{"compound": "uncovered (0001) face of ruthenium", "system": "C atom (in CH3Al; bonded to 3 H and Al) of reacted AlMe3 (split into CH3Al (on Ru) and 2 × CH3 (on Ru)), adsorbed at a surface density of 0.99 × 10¹⁴ per cm²", "method": "r2SCAN+rVV10", "remark": "other products may be lower", "C–H bond length [Å]": 1.09, "C–Al bond length [Å]": 1.95, "height relative to the topmost heavy atom of the surface before adsorption [Å]": 3.9}